{"compound": "yttrium tungsten oxide YWO4", "space_group": "P2/c", "method": "r2SCAN+U", "V/N [A^3/atom]": 12.2}
{"compound": "LaTa7O19", "space_group": "P-6c2", "method": "evGW0 from r2SCAN", "lowest direct quasiparticle bandgap at the evGW₀ level [eV]": 5.23}
{"compound": "Ge3MoN4", "space_group": "P-1", "method": "DFT (r2SCAN)", "calculated band gap [eV]": 0.00}
{"compound": "Co6Ni4Pd3Cu11", "space_group": "P4mm", "method": "DFT (r2SCAN)", "formation energy per atom [eV/atom]": -0.03}
{"compound": "cesium bismuth molybdenum selenide CsBiMoSe5", "space_group": "P1", "method": "DFT (r2SCAN)", "calculated band gap [eV]": 0.53}
{"compound": "nickel titanium nitride NiTi6N7", "space_group": "C2/m", "method": "DFT (r2SCAN)", "formation energy per atom [eV/atom]": -1.65}
{"compound": "yttrium copper iron oxide Y2CuFeO5", "space_group": "Pmn21", "system": "start: r²SCAN", "method": "spin-polarised G0W0@r2SCAN", "G0W0 quasiparticle energy of the lowest unoccupied d level measured from EC (r2SCAN start) [eV]": 0.00}
{"compound": "lithium scandium vanadium oxide LiScVO4", "space_group": "Cmcm", "method": "hybrid DFT (HSE06)", "calculated smallest direct gap [eV]": 2.62}
{"compound": "chromium telluride Cr9Te", "space_group": "P4/nmm", "system": "double counting: fixed, bands: r2scan, kelvin: 600", "method": "r2SCAN+DMFT at 600 K with a fixed double counting", "magnetic-ion PDOS normalized to the total DOS at the poorer DMFT gap edge (0 when the gap is absent or determined by a wide band) [%]": 0.00, "mean persistent Cr moment (DMFT) [μ_B]": 0.43}
{"compound": "lanthanum scandium hafnium oxide LaScHfO5", "space_group": "Pbam", "method": "DFT (r2SCAN)", "magnetic moment per atom [μB per atom]": 0.00}
{"compound": "CaMn2GeN4", "space_group": "P3121", "method": "DFT (r2SCAN)", "ρ [g/cm3]": 4.71, "energy relative to competing phases [meV atom⁻¹]": 146, "atomization energy per atom [eV/atom]": 4.50, "density of states at the Fermi level [per eV per atom]": 0.11}
{"compound": "barium ruthenium zinc antimonide Ba2Ru2ZnSb4", "space_group": "P-1", "method": "DFT (r2SCAN)", "maximum atomic magnetic moment μ_max [μ_B]": 0.36, "saturation magnetisation μ_0M_s [T]": 0.00, "magnitude of the spin polarisation P at the Fermi energy [%]": 0.00}
{"compound": "Cs2CuGaAt6", "space_group": "Cm", "method": "r2SCAN+rVV10", "ρ [g/cm3]": 6.30, "energy relative to competing phases [meV atom⁻¹]": 27}
{"compound": "HfMo2Mn", "space_group": "P1", "method": "DFT (r2SCAN)", "maximum atomic magnetic moment μ_max [μ_B]": 3.91, "saturation magnetisation μ_0M_s [T]": 0.00, "magnitude of the spin polarisation P at the Fermi energy [%]": 0.00, "ferromagnetic stabilization energy relative to the lowest competing magnetic order [meV per magnetic atom]": -180}
{"compound": "BiAsS3", "space_group": "P21/m", "method": "r2SCAN+rVV10", "V/N [A^3/atom]": 24.2}
{"compound": "bismuth indium telluride Bi3InTe6", "space_group": "P-3m1", "method": "r2SCAN+rVV10", "formation energy per atom [eV/atom]": -0.21}